DFT results

r²SCAN+rVV10 gives a neutral vacant aluminum site (Va_Al) (next to 8 Rh) in IrRh₄Al₅ in P4/m (30-site supercell, all Δμ = 0 relative to the elemental phases) (remark: doubtful: it includes the strain energy of another functional's geometry) a formation energy of 2.49 eV.
vdW-DF2 predicts that a neutral Se vacancy in Cd4TeSe3 in P-43m (32-atom cell, from the pure elements) (remark: doubtful: it includes the strain energy of another functional's geometry) has a formation energy of 1.88 eV.
PET-MAD-S 1.6 (machine-learned potential) predicts that a neutral carbon interstitial (Cᵢ) in rock-salt hafnium nitride in Fm3̄m (32-atom supercell, N-rich conditions) has a formation energy of 4.24 eV.
PET-OMAD-S (machine-learned potential) gives a neutral hydrogen interstitial (Hᵢ) in 3C-silicon carbide in F4̄3m (54-atom supercell, C-rich conditions) a formation energy of 1.58 eV.
PET-OMat-S (machine-learned potential) gives the neutral phosphorus self-interstitial (Pᵢ) in CuAu-ordered Ga₂PAs in P4̄m2 (32-site supercell, all Δμ = 0 relative to the elemental phases) a formation energy of 2.87 eV.
GGA-PBE gives the neutral nitrogen self-interstitial (Nᵢ) in Hf₂N₂O in I4/mmm (25-site supercell, all Δμ = 0 relative to the elemental phases) (remark: doubtful: it includes the strain energy of another functional's geometry) a formation energy of 2.66 eV.
r²SCAN gives a neutral vacant silver site (Va_Ag) in β′-AgCd (32-atom supercell, Ag-rich conditions) a formation energy of 0.35 eV.
GGA-PBE gives neutral antisite silver on the cesium sublattice (Ag_Cs) (3-fold site) in Cs₅AgSe₃ in P31m (27-site supercell, all Δμ = 0 relative to the elemental phases) a formation energy of 1.60 eV.
PBE+D3(BJ) predicts that a neutral vacant indium site (Va_In) (site 1 of 2) in indium monosulfide in P6̄m2 (32-atom supercell, In-rich conditions) has a formation energy of 2.79 eV.
r²SCAN gives a neutral S vacancy (next to 3 Nb) in HfNbS4 in P-3m1 (24-atom cell, from the pure elements) (remark: doubtful: it includes the strain energy of another functional's geometry) a formation energy of 2.31 eV.
PET-OMat-S (machine-learned potential) gives a neutral vacant tellurium site (Va_Te) (next to 3 Sc) in ScGe₂SbTe₅ in P3m1 (36-site supercell, all Δμ = 0 relative to the elemental phases) (remark: doubtful: it includes the strain energy of another functional's geometry) a formation energy of 2.29 eV.
PET-OMAD-S (machine-learned potential) gives a neutral copper interstitial (Cuᵢ) in TaWSSe₃ in P3m1 (24-site supercell, all Δμ = 0 relative to the elemental phases) (remark: doubtful: it includes the strain energy of another functional's geometry) a formation energy of 0.75 eV.